Simulation summary

Ag2AuZn [I4/mmm] was studied in r2SCAN meta-GGA, where its per-atom electron population of the occupied Ag(4d) states equals 9.9, its Ag 4d-band center vs. EF (occupied states) equals -4.87 eV, its per-atom electron population of the occupied Au(5d) states equals 9.8, its Au 5d-band center vs. EF (occupied states) equals -4.86 eV, its per-atom electron population of the occupied Zn(3d) states equals 10 and its Zn 3d-band center vs. EF (occupied states) equals -7.86 eV. Within r2SCAN meta-GGA, monoclinic K2RuCl4F2 [C2/m] is found to have a per-atom electron population of the occupied F(2p) states of 5.5 and a centroid of the occupied F 2p PDOS (E_VBM = 0) of -4.53 eV. hexagonal scandium rhodium arsenide ScRh6As4 [P-6m2] was studied in r2SCAN meta-GGA, where its per-atom electron population of the occupied Sc(3d) states equals 1.7, its Sc 3d-band center vs. EF (occupied states) equals -2.72 eV, its per-atom electron population of the occupied Rh(4d) states equals 8.3, its Rh 4d-band center vs. EF (occupied states) equals -3.02 eV, its per-atom electron population of the occupied As(4s) states equals 1.6 and its As 4s-band center vs. EF (occupied states) equals -12.64 eV. Y2ScZrSb2 [Immm] was studied in r²SCAN+rVV10, where its per-atom electron population of the occupied Y(4d) states equals 2.2, its Y 4d-band center vs. EF (occupied states) equals -1.84 eV, its per-atom electron population of the occupied Sc(3d) states equals 1.9, its Sc 3d-band center vs. EF (occupied states) equals -1.53 eV, its per-atom electron population of the occupied Zr(4d) states equals 3.2 and its Zr 4d-band center vs. EF (occupied states) equals -1.53 eV. Within r²SCAN+rVV10, monoclinic C19H19FeN [P2_1] is found to have a per-atom electron population of the occupied C(2p) states of 2.9 and a centroid of the occupied C 2p PDOS (E_VBM = 0) of -5.17 eV. Within r²SCAN+rVV10, monoclinic C18H16BNO4 [Cc] is found to have a per-atom electron population of the occupied C(2p) states of 2.7, a centroid of the occupied C 2p PDOS (E_VBM = 0) of -5.22 eV, a per-atom electron population of the occupied H(1s) states of 0.7, a centroid of the occupied H 1s PDOS (E_VBM = 0) of -6.22 eV, a per-atom electron population of the occupied B(2p) states of 1.1 and a centroid of the occupied B 2p PDOS (E_VBM = 0) of -7.25 eV. trigonal thallium bismuth manganese fluoride TlBiMnF6 [P-31c] was studied in r²SCAN+U, where its per-atom electron population of the occupied Tl(6s) states equals 1.9, its centroid of the occupied Tl 6s PDOS (E_VBM = 0) equals -2.85 eV, its per-atom electron population of the occupied Tl(6p) states equals 0.3, its centroid of the occupied Tl 6p PDOS (E_VBM = 0) equals -4.07 eV, its per-atom electron population of the occupied Bi(6s) states equals 1.9 and its centroid of the occupied Bi 6s PDOS (E_VBM = 0) equals -8.54 eV. Within r²SCAN+U, LuUF6 [Fm-3m] is found to have a per-atom electron population of the occupied U(5f) states of 3.2, a centroid of the occupied U 5f PDOS (E_VBM = 0) of -0.02 eV, a per-atom electron population of the occupied F(2p) states of 5.5 and a centroid of the occupied F 2p PDOS (E_VBM = 0) of -6.88 eV. Na3BaSr2BiSb2 [Amm2] was studied in r²SCAN+rVV10, where its per-atom electron population of the occupied Sb(5s) states equals 1.8, its centroid of the occupied Sb 5s PDOS (E_VBM = 0) equals -8.02 eV, its per-atom electron population of the occupied Sb(5p) states equals 4.9 and its centroid of the occupied Sb 5p PDOS (E_VBM = 0) equals -1.15 eV. monoclinic NiAu2Ga2 intermetallic [P2_1/m] was studied in r2SCAN meta-GGA, where its per-atom electron population of the occupied Ga(4p) states equals 2.2 and its Ga 4p-band center vs. EF (occupied states) equals -3.96 eV. orthorhombic Li2SiAs2 [Ibam] was studied in r2SCAN meta-GGA, where its per-atom electron population of the occupied Si(3p) states equals 2.5, its per-atom electron population of the occupied As(4s) states equals 1.6, its centroid of the occupied As 4s PDOS (E_VBM = 0) equals -9.98 eV, its per-atom electron population of the occupied As(4p) states equals 4.1 and its centroid of the occupied As 4p PDOS (E_VBM = 0) equals -2.09 eV. monoclinic sodium thallium manganese chloride NaTlMnCl5 [C2/c] was studied in r²SCAN+U+rVV10, where its per-atom electron population of the occupied Tl(6s) states equals 1.9, its centroid of the occupied Tl 6s PDOS (E_VBM = 0) equals -2.80 eV, its per-atom electron population of the occupied Tl(6p) states equals 0.7, its per-atom electron population of the occupied Mn(3d) states equals 5.1, its centroid of the occupied Mn 3d PDOS (E_VBM = 0) equals -3.68 eV and its per-atom electron population of the occupied Cl(3p) states equals 5.5.